Computed values

* clean germanium (100) surface with p(2×2) ordering of buckled dimers, reaction BCl3 → BCl2* + Cl*, surface cell area 1.28 nm²: HSE06-D3(BJ)//r2SCAN+rVV10 (remark: not checked against measurements) reaction energy from the separated reactants to the adsorbed products -1.39 eV
* cubic aluminum antimonide (AlSb) [F-43m], extrinsic Frank partial, partial with b = 1/3⟨111⟩ bounding a (111) stacking fault, ξ ∥ ⟨110⟩, lowest-energy core of those found, dipole supercell with cores 23 Å apart: HSE06 on r2SCAN geometries (remark: this method missed its lab check) E_HOMO − E_VBM(bulk) over both dislocation cores, with bulk Eg = 1.79 eV 0.22 eV, E_LUMO − E_VBM(bulk), lowest over both cores (bulk Eg = 1.79 eV) 0.64 eV
* gaseous MnMe(CO)3, name: tricarbonyl(methyl)manganese: PBE0-D3(BJ)//ωB97X-D3(BJ) (remark: not checked against measurements; the double hybrid and the other functionals disagree) vertical detachment energy (VDE) of the anion 2.12 eV
* COH adsorbed on Al-terminated θ-CuAl2(001): RPBE//rev-vdW-DF2 (remark: the same calculation in rev-vdW-DF2 missed its lab check) formation energy relative to CH4(g), H2O(g) and H2(g) 2.43 eV
* Cl⁻ + ZrCl2(NC4H8)⁺ ion-pair channel of gas-phase ZrCl3(NC4H8) under electron impact, ligand: pyrrolidino: PBE0-D3(BJ)//ωB97X-D3(BJ) (remark: not checked against measurements) minimum energy thermochemically required for the reaction at 0 K 8.10 eV
* gaseous PdH2, name: palladium dihydride: binary-encounter-Bethe (BEB) theory on Hartree-Fock orbitals with an ωB97M-V threshold (remark: not checked against measurements; Hartree-Fock's electronic state may differ from DFT's; a species has a lower, rearranged form) total electron-impact ionization cross section at the peak 5.92 Å², peak position of the electron-impact ionization cross section 78 eV
* vacant Al site on the Al-terminated (210) facet of RhAl (structure type CsCl), most stable bulk-truncated termination: DFT-PBEsol (remark: not checked against measurements) effective formation energy for the stoichiometric composition of the bulk at 300 °C, relative to that bulk 0.46 eV
* interstitial H in amorphous In-Ga-Zn oxide (In:Ga:Zn = 2:1:2): DFT (r2SCAN) (remark: a learned potential made the glass; not checked against measurements; in r2SCAN it would probably ionise first at some sites) std. dev. of the lowest single-hop energy barrier over sites, H migration among metal sites, charge state -1 0.30 eV
* amorphous Si3N4 with 4.3×10¹⁴ cm⁻² NH2 and 4.3×10¹⁴ cm⁻² NH, bis(cyclopentadienyl)dihydridomolybdenum adsorbed on a full inhibitor layer of acetylacetone (enol) (bound by Hacac + NH2* → C5H7O2* + NH3; 3.4 per nm²), less one molecule per cell,, 1.16 nm² surface unit cell, gas-phase pressure of 10 Pa: transition-state theory on optB88-vdW//r2SCAN+rVV10 (remark: not checked against measurements; one patch of a glass that a learned potential made; the slab has a lower form; with estimated vibrations) log10 θeq of the intact molecule at 250 °C, neglecting reactions -5.0
* SiHCH2CHCH2(ads) → SiCH2CHCH2(ads) + H(ads) on Si-terminated NiSi2(111): RPBE//rev-vdW-DF2 activation barrier relative to the adsorbed reactant 0.75 eV
* OH-terminated amorphous SiO2 (4.1 OH nm⁻²), reaction O-[C3H9Si]* + Ru(dmpd)2 → O-Ru(dmpd)* + [C3H9Si]dmpd (Ru(dmpd)2 = bis(2,4-dimethylpentadienyl)ruthenium) at a full inhibitor layer of (dimethylamino)trimethylsilane (bound by SiMe3(NMe2) + H* → SiC3H9* + C2H7N; 2.8 per nm²), less one molecule per cell,, 1.45 nm² surface unit cell, gas-phase pressure of 10 Pa: transition-state theory on ωB97M-V//r2SCAN+rVV10 (remark: not checked against measurements; from a constrained structure, not a true saddle; one patch of a glass that a learned potential made; the final products' energy is unknown; the slab has a lower form; with estimated vibrations) log10 of the net rate per site in s⁻¹ at 150 °C, for this reaction in the absence of competing ones -25.5, log10 of the net rate per site in s⁻¹ at 250 °C, for this reaction in the absence of competing ones -20.9, log10 of the net rate per site in s⁻¹ at 350 °C, for this reaction in the absence of competing ones -17.7
* SnO2:Ce (P42/mnm, 2.08% of Sn sites, [Ce] = 5.7×10²⁰ cm⁻³), neutral dopants in a periodic supercell, undoped r2SCAN lattice parameters, without SOC: DFT (r2SCAN) (remark: not checked against measurements) mean energy of the Ce f level in the conduction band (above the valence band edge) 2.76 eV, bottom of the Ce f level in the conduction band (above the valence band edge) 2.37 eV, top of the Ce f level in the conduction band (above the valence band edge) 3.2 eV, filling of the Ce f level in the conduction band 0.0 %, share on Ce of the Ce f level in the conduction band 90 %